DFT results

Q: What does PBEsol give for N on S's site next to a vacancy of S in 2H-MoS2 (P63/mmc) (2H polytype, at the measured lattice, charge +1, C3v symmetry) (remark: the structure may be metastable in r2SCAN)?
A: The average N–Mo bond length over 3 bonds to the defect N is 1.933 Å.